DFT results

## single Al atom adsorbed on the fcc Cu(110) surface in each periodic cell, surface cell area 108 Å²
r²SCAN results
mean Cu-Al bond length between added atoms and the substrate: 2.46 Å